Computed values

crystal; symmetry; system; theory; remark; result
Ge₉Si₂C₅; Pm; -; r2SCAN+rVV10; doubtful: it relaxed to a cell whose proportions differ from the given one's by over 8%; density of states within about 0.4 eV of the Fermi level 0.195 states/eV per atom
lanthanum lutetium oxide; P3m1; uniaxial [0001] strain of +0.8%; SevenNet-l3i5+D3(BJ) (machine-learned potential); -; volume 14 Å³/atom
In₄GaAlAs₆; Cm; -; r2SCAN; -; electron effective mass 0.03 m_e
hafnium(IV) sulfide; -; 2D sheet, lattice parameters set to HfSe₂ values; rVV10; -; ionization potential 6.8 eV